hydrogenated amorphous silicon, with 10% H (modelled as H12Si108), reaction Si-H + H2O → Si-OH + H2 of one molecule with one Si-H bond, at one 1.49 Å bond picked as typical, with the attacked Si bonded to H at 1.49, H at 1.49, Si at 2.30 and Si at 2.30 Å, and the leaving H to 1 Si
functional: PBE0-D3(BJ) on r2SCAN+rVV10 geometries
remark: not checked against measurements; a learned potential made the glass; some cells of the glass have a lower form
insertion energy of the intact molecule from the gas phase to a site beside the bond in the empty glass: 0.39 eV

added Sc atom in a-Si3N4, energetically preferred site of each cell, arithmetic mean over cells
functional: r²SCAN
remark: not checked against measurements; a learned potential made the glass; the guest binds to a flaw of the glass in some cells; charge or spin leaves the guest in some cells
charge-state transition level (+/0) referenced to the VBM: 2.24 eV